First-principles data

When ordered ZrSe1.75S0.25 (R3m, no. 160) is calculated with DFT (PBEsol), the atomic volume is 24.6 Å³/atom.